{"compound": "ordered Mg0.75Zn0.25O", "space_group": "Pm-3m, no. 221", "method": "r2SCAN meta-GGA", "mean Bader basin volume (Mg) [Å³]": 4.5, "mean Bader basin volume (Zn) [Å³]": 8.4, "mean Bader basin volume (O) [Å³]": 13.4}
{"compound": "Ti2Nb3Al3", "space_group": "Pmmm, no. 47", "method": "r2SCAN meta-GGA", "mean Bader basin volume (Ti) [Å³]": 11.8, "mean Bader basin volume (Nb) [Å³]": 19.6, "mean Bader basin volume (Al) [Å³]": 17.2}
{"compound": "NH4Sm(C2O4)(SO4)·H2O", "space_group": "P21/c, no. 14", "method": "r2SCAN+rVV10", "mean Bader basin volume (N) [Å³]": 14.3, "mean Bader basin volume (H) [Å³]": 2.3, "mean Bader basin volume (Sm) [Å³]": 14.7, "mean Bader basin volume (C) [Å³]": 4.3, "mean Bader basin volume (S) [Å³]": 3.5, "mean Bader basin volume (O) [Å³]": 15.3}
{"compound": "Mg(H2PO4)2·4H2O", "space_group": "P-1, no. 2", "method": "r2SCAN+rVV10", "mean Bader basin volume (Mg) [Å³]": 4.6, "mean Bader basin volume (H) [Å³]": 1.6, "mean Bader basin volume (P) [Å³]": 2.8, "mean Bader basin volume (O) [Å³]": 16.7}
{"compound": "InTiS2", "space_group": "C2/m, no. 12", "method": "r2SCAN meta-GGA", "mean Bader basin volume (In) [Å³]": 26.6, "mean Bader basin volume (Ti) [Å³]": 8.9, "mean Bader basin volume (S) [Å³]": 23.7}
{"compound": "C3H4AgN3", "space_group": "Pna21, no. 33", "method": "r2SCAN+rVV10", "mean Bader basin volume (Ag) [Å³]": 22.7, "mean Bader basin volume (C) [Å³]": 7.9, "mean Bader basin volume (N) [Å³]": 12.4, "mean Bader basin volume (H) [Å³]": 5.9}
{"compound": "LaMgAl", "space_group": "Imma, no. 74", "method": "r2SCAN meta-GGA", "mean Bader basin volume (La) [Å³]": 26.9, "mean Bader basin volume (Mg) [Å³]": 10.6, "mean Bader basin volume (Al) [Å³]": 35.3}
{"compound": "La3Cr2C6", "space_group": "P63/m", "method": "r2SCAN meta-GGA", "mean Bader basin volume (La) [Å³]": 21.1, "mean Bader basin volume (Cr) [Å³]": 12.4, "mean Bader basin volume (C) [Å³]": 12.4}
{"compound": "ScZr3Pd12", "space_group": "P4/mmm, no. 123", "method": "r2SCAN meta-GGA", "mean Bader basin volume (Sc) [Å³]": 10.0, "mean Bader basin volume (Zr) [Å³]": 12.4, "mean Bader basin volume (Pd) [Å³]": 17.2}
{"compound": "Tm3Rh4Ge13", "space_group": "Pm-3n, no. 223", "method": "r2SCAN meta-GGA", "mean Bader basin volume (Tm) [Å³]": 14.9, "mean Bader basin volume (Rh) [Å³]": 18.1, "mean Bader basin volume (Ge) [Å³]": 18.2}
{"compound": "La3Ti4O12", "space_group": "Amm2, no. 38", "method": "r2SCAN+U", "mean Bader basin volume (La) [Å³]": 17.3, "mean Bader basin volume (Ti) [Å³]": 6.9, "mean Bader basin volume (O) [Å³]": 12.9}
{"compound": "NiGa2S4", "space_group": "C2, no. 5", "method": "r2SCAN meta-GGA", "mean Bader basin volume (Ni) [Å³]": 13.0, "mean Bader basin volume (Ga) [Å³]": 12.4, "mean Bader basin volume (S) [Å³]": 26.6}
{"compound": "Hf6ZnIn", "space_group": "P4/mmm, no. 123", "method": "r2SCAN meta-GGA", "mean Bader basin volume (Hf) [Å³]": 19.7, "mean Bader basin volume (Zn) [Å³]": 20.9, "mean Bader basin volume (In) [Å³]": 25.9}
{"compound": "GdThTe4", "space_group": "Imm2, no. 44", "method": "r2SCAN+rVV10", "mean Bader basin volume (Gd) [Å³]": 18.6, "mean Bader basin volume (Th) [Å³]": 23.1, "mean Bader basin volume (Te) [Å³]": 37.0}
{"compound": "Sr2Au7Bi", "space_group": "P-4m2, no. 115", "method": "r2SCAN meta-GGA", "mean Bader basin volume (Sr) [Å³]": 19.3, "mean Bader basin volume (Au) [Å³]": 24.9, "mean Bader basin volume (Bi) [Å³]": 25.6}
{"compound": "ordered scheelite-type Bi3FeMo2O12", "method": "r2SCAN+U", "mean Bader basin volume (Bi) [Å³]": 17.3, "mean Bader basin volume (Fe) [Å³]": 9.0, "mean Bader basin volume (Mo) [Å³]": 9.9, "mean Bader basin volume (O) [Å³]": 14.0}
{"compound": "CaAgZnGa2", "space_group": "I-4m2", "method": "r2SCAN meta-GGA", "mean Bader basin volume (Ca) [Å³]": 14.7, "mean Bader basin volume (Ag) [Å³]": 22.7, "mean Bader basin volume (Zn) [Å³]": 18.2, "mean Bader basin volume (Ga) [Å³]": 21.4}
{"compound": "Fr2Na3Br5", "space_group": "C2/m, no. 12", "method": "r2SCAN+rVV10", "mean Bader basin volume (Fr) [Å³]": 43.4, "mean Bader basin volume (Na) [Å³]": 10.3, "mean Bader basin volume (Br) [Å³]": 45.7}
{"compound": "YNi11Si", "space_group": "C2/m, no. 12", "method": "r2SCAN meta-GGA", "mean Bader basin volume (Y) [Å³]": 13.4, "mean Bader basin volume (Ni) [Å³]": 11.7, "mean Bader basin volume (Si) [Å³]": 11.1}
{"compound": "RuSb", "space_group": "Pnma, no. 62", "method": "r2SCAN meta-GGA", "mean Bader basin volume (Ru) [Å³]": 17.6, "mean Bader basin volume (Sb) [Å³]": 19.4}
{"compound": "Zr6PtBi2", "space_group": "P-62m", "method": "r2SCAN meta-GGA", "mean Bader basin volume (Zr) [Å³]": 18.5, "mean Bader basin volume (Pt) [Å³]": 28.9, "mean Bader basin volume (Bi) [Å³]": 32.5}
{"compound": "Be2InO2(PO4)", "space_group": "C2/c, no. 15", "method": "r2SCAN meta-GGA", "mean Bader basin volume (Be) [Å³]": 1.4, "mean Bader basin volume (In) [Å³]": 12.5, "mean Bader basin volume (P) [Å³]": 2.8, "mean Bader basin volume (O) [Å³]": 15.6}
{"compound": "Ba2PtAgZn", "space_group": "P21/m", "method": "r2SCAN meta-GGA", "mean Bader basin volume (Ba) [Å³]": 32.2, "mean Bader basin volume (Pt) [Å³]": 30.5, "mean Bader basin volume (Ag) [Å³]": 37.1, "mean Bader basin volume (Zn) [Å³]": 20.4}
{"compound": "Rb3Cd2Br7", "space_group": "I4/mmm, no. 139", "method": "r2SCAN+rVV10", "mean Bader basin volume (Rb) [Å³]": 30.3, "mean Bader basin volume (Cd) [Å³]": 16.4, "mean Bader basin volume (Br) [Å³]": 39.5}
{"compound": "EuZrAs2", "space_group": "R-3m, no. 166", "method": "r2SCAN meta-GGA", "mean Bader basin volume (Eu) [Å³]": 19.4, "mean Bader basin volume (Zr) [Å³]": 14.8, "mean Bader basin volume (As) [Å³]": 30.2}
{"compound": "GeAs2O7", "space_group": "P-1, no. 2", "method": "r2SCAN meta-GGA", "mean Bader basin volume (Ge) [Å³]": 5.8, "mean Bader basin volume (As) [Å³]": 7.6, "mean Bader basin volume (O) [Å³]": 14.8}
{"compound": "V2CuAl3", "space_group": "P63/mmc, no. 194", "method": "r2SCAN meta-GGA", "mean Bader basin volume (V) [Å³]": 13.6, "mean Bader basin volume (Cu) [Å³]": 22.6, "mean Bader basin volume (Al) [Å³]": 10.4}
{"compound": "LaBi2Cu2O4Se2", "space_group": "I4/mmm, no. 139", "method": "r2SCAN+rVV10", "mean Bader basin volume (La) [Å³]": 17.4, "mean Bader basin volume (Bi) [Å³]": 20.3, "mean Bader basin volume (Cu) [Å³]": 13.1, "mean Bader basin volume (O) [Å³]": 13.5, "mean Bader basin volume (Se) [Å³]": 26.5}
{"compound": "Ag2CuP4O12", "space_group": "C2/c, no. 15", "method": "r2SCAN+U", "mean Bader basin volume (Ag) [Å³]": 20.2, "mean Bader basin volume (Cu) [Å³]": 9.3, "mean Bader basin volume (P) [Å³]": 2.9, "mean Bader basin volume (O) [Å³]": 15.2}
{"compound": "La6Si2AsI3", "space_group": "C2/m, no. 12", "method": "r2SCAN+rVV10", "mean Bader basin volume (La) [Å³]": 25.5, "mean Bader basin volume (Si) [Å³]": 36.1, "mean Bader basin volume (As) [Å³]": 35.3, "mean Bader basin volume (I) [Å³]": 43.5}
{"compound": "YMn2Si2C", "space_group": "P4/mmm, no. 123", "method": "r2SCAN meta-GGA", "mean Bader basin volume (Y) [Å³]": 14.2, "mean Bader basin volume (Mn) [Å³]": 10.5, "mean Bader basin volume (Si) [Å³]": 18.1, "mean Bader basin volume (C) [Å³]": 11.1}
{"compound": "Ba3SrSn2", "space_group": "Ibam", "method": "r2SCAN meta-GGA", "mean Bader basin volume (Ba) [Å³]": 35.9, "mean Bader basin volume (Sr) [Å³]": 23.9, "mean Bader basin volume (Sn) [Å³]": 67.4}